Simulation summary

When 3C-silicon carbide [F-43m, no. 216] is calculated with PBEsol+D3(BJ) (remark: doubtful: it includes the strain energy of another functional's geometry), the energy relative to the R3m structure is 0.38 meV/atom.